We ran DFT-r2SCAN on a (201)-oriented Sc$_{3}$S$_{4}$ surface (C2/m) and found that its specific surface energy is 0.59 J/m².
We ran DFT-r2SCAN on a (20$\bar{2}$1)-oriented La$_{3}$MgAlS$_{7}$ surface (P6$_{3}$) and found that its specific surface energy is 0.74 J/m².